Calculated properties

## Zn2TaMoO6 (P21/m)
r2SCAN+U results
d ln μ/d ln V of the magnetic moment μ: 0.20
bulk modulus B: 198 GPa